First-principles data

## O vacancy near the amorphous SiO₂/amorphous InGaZnO₄ interface, d = 0.8 Å from interface 1 into a-InGaZnO₄, first shell 1 Ga / 1 In / 1 Si
HSE06 results
remark: one site in one model; shallow levels aren't counted; a lower structure may be missing
most stable charge state over the full EF range of the a-InGaZnO₄ bandgap: 2 e